First-principles data

Q: What does r²SCAN give for monoclinic NaLi2PaS4 (space group P2/m)?
A: The volume is 20.4 Å³ per atom.